First-principles data

an isolated pair of neutral Na and Sn atoms (lowest electronic state found, relative to the separate atoms) was studied in scalar-relativistic CCSD(T) (remark: not checked against measurements), where its interaction energy (0.6 Å apart) equals 608.7 eV, its interaction energy (0.7 Å apart) equals 373.1 eV, its interaction energy (0.8 Å apart) equals 241.0 eV, its interaction energy (0.9 Å apart) equals 155.0 eV, its interaction energy (1 Å apart) equals 97.71 eV and its interaction energy (1.1 Å apart) equals 62.13 eV. Within scalar-relativistic CCSD(T), the Li–Li pair (neutral atoms, isolated) (state: lowest found, energy reference: free atoms) (remark: not checked against measurements) is found to have an interaction energy (2.2 Å apart) of -0.799 eV. an isolated Mn⁰–Fe⁰ atom pair (state: lowest found, energy reference: free atoms) was studied in scalar-relativistic LDA (remark: not checked against measurements), where its interaction energy (0.2 Å apart) equals 11789.8 eV, its interaction energy (0.25 Å apart) equals 7137.9 eV, its interaction energy (0.3 Å apart) equals 4573.1 eV, its interaction energy (0.35 Å apart) equals 3093.5 eV, its interaction energy (0.4 Å apart) equals 2189.4 eV and its interaction energy (0.45 Å apart) equals 1558.6 eV. Within scalar-relativistic LDA, an isolated K⁰–Sb⁰ atom pair (state: lowest found, energy reference: free atoms) (remark: not checked against measurements) is found to have an interaction energy (0.6 Å apart) of 997.6 eV, an interaction energy (0.7 Å apart) of 589.4 eV, an interaction energy (0.8 Å apart) of 367.8 eV, an interaction energy (0.9 Å apart) of 242.0 eV, an interaction energy (1 Å apart) of 163.9 eV and an interaction energy (1.1 Å apart) of 112.2 eV. Within scalar-relativistic ωB97M-V, an isolated pair of neutral Ne and Ir atoms (lowest electronic state found, relative to the separate atoms) (remark: not checked against measurements) is found to have an interaction energy (0.6 Å apart) of 619.2 eV, an interaction energy (0.7 Å apart) of 354.3 eV and an interaction energy (0.8 Å apart) of 213.8 eV. an isolated pair of neutral F and Te atoms (lowest electronic state found, relative to the separate atoms) was studied in scalar-relativistic PBE0 (remark: not checked against measurements), where its interaction energy (1.1 Å apart) equals 43.11 eV, its interaction energy (1.2 Å apart) equals 23.72 eV, its interaction energy (1.3 Å apart) equals 11.96 eV, its interaction energy (1.4 Å apart) equals 4.918 eV, its interaction energy (1.5 Å apart) equals 0.782 eV and its interaction energy (1.6 Å apart) equals -1.569 eV. Within scalar-relativistic MP2, an isolated S⁰–Hf⁰ atom pair (state: lowest found, energy reference: free atoms) (remark: not checked against measurements; lacks spin-orbit coupling, which matters here) is found to have an interaction energy (1.8 Å apart) of -3.686 eV and an interaction energy (2 Å apart) of -6.042 eV. Within scalar-relativistic ωB97M-V, an isolated pair of neutral Al and Y atoms (lowest electronic state found, relative to the separate atoms) (remark: not checked against measurements) is found to have an interaction energy (1.1 Å apart) of 74.12 eV, an interaction energy (1.2 Å apart) of 49.82 eV, an interaction energy (1.3 Å apart) of 33.29 eV, an interaction energy (1.4 Å apart) of 22.31 eV, an interaction energy (1.5 Å apart) of 15.06 eV and an interaction energy (1.6 Å apart) of 10.25 eV. Within scalar-relativistic ωB97M-V, an isolated Ti⁰–Cd⁰ atom pair (state: lowest found, energy reference: free atoms) (remark: not checked against measurements; the basis may hold a barely bound electron too tightly) is found to have an interaction energy (0.25 Å apart) of 10814.1 eV. an isolated Cr⁰–Rb⁰ atom pair (state: lowest found, energy reference: free atoms) was studied in scalar-relativistic PBE0 (remark: not checked against measurements), where its interaction energy (0.6 Å apart) equals 852.0 eV, its interaction energy (0.7 Å apart) equals 511.6 eV, its interaction energy (0.8 Å apart) equals 312.1 eV, its interaction energy (0.9 Å apart) equals 192.8 eV, its interaction energy (1 Å apart) equals 123.6 eV and its interaction energy (1.1 Å apart) equals 80.41 eV. Within scalar-relativistic LDA, an isolated I⁰–Re⁰ atom pair (state: lowest found, energy reference: free atoms) (remark: not checked against measurements) is found to have an interaction energy (0.9 Å apart) of 488.6 eV, an interaction energy (1 Å apart) of 310.9 eV and an interaction energy (1.1 Å apart) of 200.7 eV. an isolated pair of neutral Ru and Os atoms (lowest electronic state found, relative to the separate atoms) was studied in scalar-relativistic MP2 (remark: not checked against measurements; lacks spin-orbit coupling, which matters here), where its interaction energy (1.1 Å apart) equals 139.4 eV, its interaction energy (1.2 Å apart) equals 82.13 eV, its interaction energy (1.3 Å apart) equals 46.65 eV and its interaction energy (1.4 Å apart) equals 24.77 eV. an isolated H⁰–Sc⁰ atom pair (state: lowest found, energy reference: free atoms) was studied in scalar-relativistic ωB97M-V (remark: not checked against measurements), where its interaction energy (1.2 Å apart) equals 0.590 eV, its interaction energy (1.3 Å apart) equals -0.622 eV and its interaction energy (1.4 Å apart) equals -1.427 eV. an isolated B⁰–Cu⁰ atom pair (state: lowest found, energy reference: free atoms) was studied in scalar-relativistic PBE0 (remark: not checked against measurements), where its interaction energy (0.8 Å apart) equals 52.95 eV, its interaction energy (0.9 Å apart) equals 31.33 eV, its interaction energy (1 Å apart) equals 18.81 eV, its interaction energy (1.1 Å apart) equals 11.09 eV, its interaction energy (1.2 Å apart) equals 6.136 eV and its interaction energy (1.3 Å apart) equals 2.909 eV. Within scalar-relativistic PBE0, an isolated Rb⁰–Nb⁰ atom pair (state: lowest found, energy reference: free atoms) (remark: not checked against measurements) is found to have an interaction energy (0.3 Å apart) of 9460.2 eV, an interaction energy (0.35 Å apart) of 6309.9 eV, an interaction energy (0.4 Å apart) of 4428.1 eV, an interaction energy (0.45 Å apart) of 3229.1 eV, an interaction energy (0.5 Å apart) of 2310.0 eV and an interaction energy (0.6 Å apart) of 1254.8 eV. an isolated Al⁰–W⁰ atom pair (state: lowest found, energy reference: free atoms) was studied in scalar-relativistic PBE0 (remark: not checked against measurements), where its interaction energy (0.6 Å apart) equals 755.0 eV, its interaction energy (0.7 Å apart) equals 443.3 eV and its interaction energy (0.8 Å apart) equals 276.8 eV. an isolated pair of neutral Nb and Ba atoms (lowest electronic state found, relative to the separate atoms) was studied in scalar-relativistic PBE0 (remark: not checked against measurements), where its interaction energy (1.4 Å apart) equals 53.66 eV, its interaction energy (1.5 Å apart) equals 35.16 eV, its interaction energy (1.6 Å apart) equals 22.68 eV, its interaction energy (1.8 Å apart) equals 8.744 eV, its interaction energy (2 Å apart) equals 2.651 eV and its interaction energy (2.2 Å apart) equals 0.338 eV. Within scalar-relativistic r²SCAN, an isolated N⁰–Na⁰ atom pair (state: lowest found, energy reference: free atoms) (remark: not checked against measurements) is found to have an interaction energy (0.7 Å apart) of 72.76 eV, an interaction energy (0.8 Å apart) of 45.04 eV, an interaction energy (0.9 Å apart) of 29.39 eV, an interaction energy (1 Å apart) of 19.99 eV, an interaction energy (1.1 Å apart) of 13.92 eV and an interaction energy (1.2 Å apart) of 9.781 eV. Within scalar-relativistic PBE0, an isolated He⁰–Cr⁰ atom pair (state: lowest found, energy reference: free atoms) (remark: not checked against measurements) is found to have an interaction energy (2 Å apart) of 0.413 eV, an interaction energy (2.2 Å apart) of 0.271 eV, an interaction energy (2.4 Å apart) of 0.180 eV, an interaction energy (2.6 Å apart) of 0.118 eV and an interaction energy (2.8 Å apart) of 0.075 eV. Within scalar-relativistic r²SCAN, an isolated Ca⁰–Lu⁰ atom pair (state: lowest found, energy reference: free atoms) (remark: not checked against measurements) is found to have an interaction energy (2.2 Å apart) of 1.468 eV, an interaction energy (2.4 Å apart) of 0.493 eV, an interaction energy (2.6 Å apart) of -0.106 eV and an interaction energy (2.8 Å apart) of -0.430 eV. an isolated pair of neutral Ca and Cu atoms (lowest electronic state found, relative to the separate atoms) was studied in scalar-relativistic r²SCAN (remark: not checked against measurements), where its interaction energy (0.5 Å apart) equals 1080.0 eV, its interaction energy (0.6 Å apart) equals 562.3 eV, its interaction energy (0.7 Å apart) equals 310.6 eV, its interaction energy (0.8 Å apart) equals 183.5 eV, its interaction energy (0.9 Å apart) equals 113.8 eV and its interaction energy (1 Å apart) equals 71.89 eV. Within scalar-relativistic MP2, an isolated O⁰–S⁰ atom pair (state: lowest found, energy reference: free atoms) (remark: not checked against measurements) is found to have an interaction energy (0.1 Å apart) of 9595.0 eV, an interaction energy (0.125 Å apart) of 6741.4 eV, an interaction energy (0.15 Å apart) of 4987.9 eV, an interaction energy (0.2 Å apart) of 2990.7 eV, an interaction energy (0.25 Å apart) of 1903.8 eV and an interaction energy (0.3 Å apart) of 1259.5 eV. an isolated Li⁰–Hg⁰ atom pair (state: lowest found, energy reference: free atoms) was studied in scalar-relativistic CCSD(T) (remark: not checked against measurements), where its interaction energy (2.2 Å apart) equals 0.506 eV, its interaction energy (2.4 Å apart) equals 0.176 eV and its interaction energy (2.6 Å apart) equals 0.019 eV. an isolated Mg⁰–Mn⁰ atom pair (state: lowest found, energy reference: free atoms) was studied in scalar-relativistic CCSD(T) (remark: not checked against measurements), where its interaction energy (0.45 Å apart) equals 843.1 eV, its interaction energy (0.5 Å apart) equals 617.8 eV, its interaction energy (0.6 Å apart) equals 359.4 eV, its interaction energy (0.7 Å apart) equals 227.2 eV, its interaction energy (0.9 Å apart) equals 97.00 eV and its interaction energy (1 Å apart) equals 62.75 eV.